Computed values

With HSE06+rVV10 on r²SCAN+rVV10 geometries, we obtain for one Mg atom on free-standing graphene with a single C vacancy (remark: the same calculation in r2SCAN+rVV10 missed its lab check) a binding strength at the deepest site, measured from the isolated atom (positive if bound) of 1.96 eV, a penetration transition-state energy vs. free atom of 0.95 eV, an energy of the lowest-energy site referenced to the adatom on the pristine sheet of -1.79 eV and an energy of the penetration transition state referenced to the adatom on the pristine sheet of 1.12 eV.